Calculated properties

- MgCuAs (space group P4/nmm): r²SCAN shear modulus 39 GPa, elastic modulus 101 GPa